First-principles data

A surface Rh atom (bonded to 9 Rh, and to O of the adsorbate; 0.1 Å above the adsorbate-free surface's top heavy atom) beside reacted WOCl4 (split into Cl2OW (on Rh) and 2 × Cl (on Rh)) on bare Rh(111) (coverage 1.01 per nm²) was studied in r2SCAN ΔSCF on r2SCAN+rVV10 geometries (remark: its lab check passed, but had no case like this; other products may be lower), where its Rh 3d5/2 binding energy (referenced to the Fermi level, calibrated to one measured line) equals 306.91 eV, its Rh 3d5/2 chemical shift referenced to the substrate's own Rh 3d5/2 line equals -0.31 eV, its Rh 3d5/2 CLS in the initial-state approximation, relative to the substrate peak equals -0.36 eV and its final-state component of the Rh 3d5/2 CLS (referenced to the substrate line) equals 0.05 eV.